First-principles data

O vacancy with added H and F near the interface of amorphous Al₂O₃ on amorphous InGaZnO₄, 5.1 Å into the a-Al₂O₃ from interface 1 by HISS (remark: one site in one model; a nearby site is lower; a lower state of another sort isn't counted; a lower structure may be missing; not checked against measurements) -> passivation energy E_pass with H₂ and F₂ molecules as atom reservoirs, negative for exothermic, at mid-gap E_F of amorphous InGaZnO₄ -6.22 eV, passivation energy E_pass (HF reactant, negative = exothermic) at midgap Fermi level of amorphous InGaZnO₄ -3.18 eV
O vacancy with added H and F near the interface of amorphous HfO₂ on amorphous SiO₂, 0.3 Å into the a-HfO₂ from interface 1 by HSE06 (remark: one site in one model; a lower structure may be missing; not checked against measurements) -> passivation energy E_pass with H₂ and F₂ molecules as atom reservoirs, negative for exothermic, at mid-gap E_F of amorphous HfO₂ -4.57 eV, passivation energy E_pass (HF reactant, negative = exothermic) at midgap Fermi level of amorphous HfO₂ -1.66 eV